{"compound": "α-cristobalite SiO₂(101) surface with 4.9 single silanol groups per nm²", "system": "band of the antisymmetric Ga-C stretch of CH3 bonded to Ga (2 modes per cell) at the reacting site after the step Hf-O-H* + GaMe3 → Hf-O-GaMe2* + CH4 (earlier: HfCl4 binds at O-H and loses Cl as HCl, then H2O replaces the grafted group's Cl with OH, releasing HCl (three times)), 1.6 nm² cell", "method": "PBEsol", "remark": "not checked against measurements; the product may have lower forms; less sure, as it couples to atoms that were held", "infrared intensity per cell for polarization perpendicular to the surface [km/mol]": 8.6}